a single Mo adatom on bare InAs(110) was studied in r2SCAN+rVV10 (remark: functionals disagree on its spin), where its distance to the closest As atom at the transition state for the easiest surface hop equals 2.48 Å, its Δz from the clean surface's topmost atom, at the saddle point of the hop with the lowest activation energy equals 0.17 Å, its Bader charge at the transition state of the lowest-barrier hop equals 0.38 e and its abs(m_s) of the adatom from Hirshfeld partitioning, saddle point of the lowest-barrier hop equals 3.67 μ_B.